Computed values

When an O vacancy defect (Vac(O)) in monteponite (cadmium oxide) is calculated with r2SCAN with HSE06 band edges (remark: further charges may be stable; Its formation energy is below zero at every Fermi level, so either the crystal takes up this defect in bulk, or a competing phase that would limit it isn't listed), the (+2/+1) charge transition level above the VBM is 0.87 eV, the (+2/+1) charge transition level below the CBM is 0.03 eV, the (+1/0) charge transition level above the VBM is 0.89 eV and the (+1/0) charge transition level below the CBM is 0.01 eV.
We ran r2SCAN with HSE06 band edges on an In self-interstitial (In(i)) in Ba1 In2 O4 (P21/m, #11) (remark: further charges may be stable) and found that its (+3/+1) charge transition level above the VBM is 1.96 eV and its (+3/+1) charge transition level below the CBM is 1.74 eV.
When O replacing F (O(F)) in yttrium fluoride (YF3) (P63/m, #176) is calculated with DD-RSH-CAM (remark: further charges may be stable), the (+3/+2) charge transition level above the VBM is 1.73 eV, the (+3/+2) charge transition level below the CBM is 12.56 eV, the (+2/+1) charge transition level above the VBM is 4.00 eV, the (+2/+1) charge transition level below the CBM is 10.29 eV, the (+1/0) charge transition level above the VBM is 4.17 eV and the (+1/0) charge transition level below the CBM is 10.12 eV.
When Cl replacing O (Cl(O)) in strontium fluorovanadate (Sr5V3O12F) (P63/m, #176) (Wyckoff site 12i, x = 0.09, y = 0.34, z = 0.57) is calculated with HSE, the (+1/0) charge transition level above the VBM is 3.31 eV and the (+1/0) charge transition level below the CBM is 2.36 eV.
We ran r2SCAN+rVV10 with HSE06 band edges on Te vacancy in Mg2Cd2TeSe3 (C2) (remark: further charges may be stable) and found that its (+2/0) charge transition level above the VBM is 1.15 eV and its (+2/0) charge transition level below the CBM is 1.23 eV.
We ran r2SCAN+rVV10 with HSE06 band edges on S on W's site in WMoS4 (Amm2) and found that its (0/-1) charge transition level above the VBM is 0.71 eV, its (0/-1) charge transition level below the CBM is 0.82 eV, its (-1/-2) charge transition level above the VBM is 1.30 eV and its (-1/-2) charge transition level below the CBM is 0.23 eV.
When Fe replacing In (Fe(In)) in Ag1 In1 Se1 Te1 (Cc, #9) is calculated with DD-RSH-CAM, the (0/-1) charge transition level above the VBM is 0.32 eV and the (0/-1) charge transition level below the CBM is 0.90 eV.
We ran PBE0 on Sc on Hf's site next to Ti on Hf's site in HfZrO4 (Pc) (an ordered alloy) (remark: the host may rearrange around Sc_Hf–Ti_Hf(+1); the host may rearrange around Sc_Hf–Ti_Hf(+2)) and found that its (+2/+1) charge transition level above the VBM is 0.81 eV.
We ran HSE on antisite In on the vanadium sublattice (In(V)) in indium vanadate (InVO4) (Cmcm, #63) and found that its (+3/+2) charge transition level above the VBM is 0.52 eV, its (+3/+2) charge transition level below the CBM is 4.19 eV, its (+2/+1) charge transition level above the VBM is 1.81 eV and its (+2/+1) charge transition level below the CBM is 2.90 eV.
We ran HSE on K on Ba's site in BaGa2Si2O8 (C2/c) (remark: further charges may be stable) and found that its (0/-1) charge transition level above the VBM is 0.66 eV and its (0/-1) charge transition level below the CBM is 5.33 eV.
When Nb on Si's site in Be2Si2AsP3 (C2) is calculated with DD-RSH-CAM, the (+1/0) charge transition level above the VBM is 0.49 eV, the (+1/0) charge transition level below the CBM is 1.26 eV, the (0/-1) charge transition level above the VBM is 1.37 eV and the (0/-1) charge transition level below the CBM is 0.38 eV.
When a S self-interstitial (S(i)) in Ag1 Cu2 P1 S4 (Pmn21, #31) is calculated with r2SCAN with HSE06 band edges, the (+1/0) charge transition level above the VBM is 0.65 eV, the (+1/0) charge transition level below the CBM is 1.77 eV, the (0/-2) charge transition level above the VBM is 1.93 eV and the (0/-2) charge transition level below the CBM is 0.50 eV.